Simulation summary

According to BEEF-vdW, La2Pt4AlSi3 (space group C222) has an average DOS within approximately ±0.4 eV of the Fermi level of 0.560 states/eV per atom.